Simulation summary

Task: estimate the LDA on PBEsol geometries result for P randomly substituted for Cu in cubic Cu (copper) in Fm-3m, No. 225 (concentration of 5.8 per 100 host sites).
Answer: Fermi-level DOS per atom 0.30 states/(eV atom)

Q: What does ωB97X-D3(BJ) give for gaseous TaOF⁻ (doublet, anion of: fluorooxotantalum)?
A: The Hirshfeld charge on Ta is -0.14 e, the Hirshfeld charge on O is -0.52 e, the Hirshfeld charge on F is -0.33 e, the Hirshfeld spin density on Ta is 0.99, the Hirshfeld spin density on O is -0.01 and the Hirshfeld spin density on F is 0.02.

Task: estimate the optB88-vdW//rev-vdW-DF2 result for OSiO on the silicon-terminated IrSi(011) surface, Miller index referred to axes b < a < c (remark: the same calculation in rev-vdW-DF2 missed its lab check).
Answer: energy of formation from H2O(g), SiH4(g) and H2(g) -3.08 eV

Q: What does transition-state theory on ωB97M(2)//PBE0-D3(BJ) give for the gas-phase reaction B(NEtMe)3 + HF → BF(NEtMe)2 + HNEtMe (remark: not checked against measurements; the barrier from the reactants' complex may be much higher)?
A: The log10(k_obs/s⁻¹) under pseudo-first-order conditions, 100 Pa co-reactant, 200 °C is -2.5, the log10(k_obs/s⁻¹) under pseudo-first-order conditions, 100 Pa co-reactant, 300 °C is -1.6 and the log10(k_obs/s⁻¹) under pseudo-first-order conditions, 100 Pa co-reactant, 400 °C is -0.9.